Simulation summary

orthorhombic Ni5V (space group Cmmm) by DFT (PBEsol) => a-axis lattice constant 3.489 angstrom, b-axis length 10.38 angstrom, c 3.517 angstrom, density 8.974 g/cm^3, ⟨d_NN⟩ 2.441 angstrom
zinc-blende BeSe (space group F-43m) by DFT (r2SCAN) => a-axis lattice constant 5.162 angstrom, density 4.248 g/cm^3, ⟨d_NN⟩ 2.235 angstrom, shortest center-to-vertex distance in the Be coordination polyhedron 2.235 angstrom, maximum first-shell Be–neighbour separation r_max 2.235 angstrom [experimental value: a = 5.139 Å (sphalerite, 298 K), density 4.315 g/cm³ (sphalerite)]
trigonal Ge2As2Te5 (space group P-3m1) by r²SCAN+rVV10 => a-axis lattice constant 4.113 angstrom, c 16.86 angstrom, density 6.273 g/cm^3, ⟨d_NN⟩ 2.886 angstrom, shortest center-to-vertex distance in the As coordination polyhedron 2.828 angstrom, maximum first-shell As–neighbour separation r_max 3.016 angstrom [experimental value: a = 4.084, c = 17.01 Å (trigonal), density 6.3 g/cm³ (trigonal, X-ray density)]
NaCaLaBr6 (space group P3) by DFT (r2SCAN) => a-axis lattice constant 8.019 angstrom, c 4.573 angstrom, density 4.443 g/cm^3, ⟨d_NN⟩ 3.058 angstrom, shortest center-to-vertex distance in the Ca coordination polyhedron 3.112 angstrom, maximum first-shell Ca–neighbour separation r_max 3.185 angstrom
LiNbO3-type TiMgO3 (space group R3c) by hybrid DFT (HSE06) => a-axis lattice constant 5.060 angstrom, c 13.70 angstrom, density 3.942 g/cm^3, ⟨d_NN⟩ 1.882 angstrom, mean interatomic distance between titanium and its 3 nearest neighbouring atoms 1.841 angstrom [experimental value: a = 5.077, c = 13.716 Å (LiNbO3-type, quenched from 21 GPa and 1600 °C, measured at ambient pressure, powder X-ray diffraction); TiMgO3 (hexagonal, R-3): density 3.85 g/cm³ (298 K)]
trigonal Ga4P2AsSb (space group P3m1), uniaxial strain ∥ [1-100]: -2% by DFT (r2SCAN) => a-axis lattice constant 3.946 angstrom, c 13.26 angstrom, density 4.927 g/cm^3, ⟨d_NN⟩ 2.403 angstrom, shortest center-to-vertex distance in the P coordination polyhedron 2.354 angstrom, maximum first-shell P–neighbour separation r_max 2.419 angstrom
rhombohedral Bi2ScNaO6 (space group R3) by DFT (r2SCAN) => a-axis lattice constant 5.604 angstrom, c 15.48 angstrom, density 6.885 g/cm^3, ⟨d_NN⟩ 2.134 angstrom
hexagonal LuFrS2 (space group P6_3/mmc) by DFT (r2SCAN) => a-axis lattice constant 4.019 angstrom, c 16.35 angstrom, density 6.712 g/cm^3, ⟨d_NN⟩ 2.926 angstrom
tetragonal SnZn2SiP4 (space group I-4) by hybrid DFT (HSE06) => a-axis lattice constant 5.533 angstrom, c 10.91 angstrom, density 3.990 g/cm^3, ⟨d_NN⟩ 2.325 angstrom, mean interatomic distance between phosphorus and its 4 nearest neighbouring atoms 2.388 angstrom
tetragonal AlCu2Ni2 (space group I4/mmm), (001) in-plane biaxial strain of +1% by DFT (r2SCAN) => a-axis lattice constant 2.824 angstrom, c 14.23 angstrom, density 7.941 g/cm^3, ⟨d_NN⟩ 2.438 angstrom, shortest center-to-vertex distance in the Al coordination polyhedron 2.439 angstrom, maximum first-shell Al–neighbour separation r_max 2.439 angstrom
Na3TaS4 (space group I-42m) by DFT (r2SCAN) => a-axis lattice constant 6.175 angstrom, c 11.79 angstrom, density 2.793 g/cm^3, ⟨d_NN⟩ 2.464 angstrom, nearest-neighbor distance averaged over S atoms 2.278 angstrom
rhombohedral ZnGeN2 (space group R3m) by DFT (r2SCAN) => a-axis lattice constant 3.179 angstrom, c 15.81 angstrom, density 5.977 g/cm^3, ⟨d_NN⟩ 1.869 angstrom